Simulation summary

We ran r2SCAN+rVV10 on the etch step (*Si)(*SiH)2SiF + HCl(g) → (*Si)(*SiH)SiClF + *SiH2 (HCl breaking the Si-Si chain bond) on Si(110) with a monolayer of H (one on each outermost Si atom) (cell area 1.25 nm²) and found that its product Si-Cl bond length (new bond) is 2.09 Å and its product Si-H bond length (new bond) is 1.50 Å.
When the etch step (*O)2SiCl2 + HCl(g) + H2O(g) → (*O)SiCl3 + *OH + H2O(g) (HCl breaking the Si-O back bond, with H2O as the proton's relay; once the site has reacted with 1 HCl) on OH-terminated amorphous SiO2 (4.1 OH nm⁻²) (cleavage of the 1.61 Å bond of the Si initially coordinated by O at 1.60 and 1.61 Å and Cl at 2.02 and 2.04 Å, cell area 1.45 nm²) is calculated with r2SCAN+rVV10 (remark: one patch of a glass that a learned potential made; one site of one small amorphous model; the surface is metastable, as it has a lower form), the product Si-Cl bond length (new bond) is 2.03 Å and the product O-H bond length (new bond) is 0.97 Å.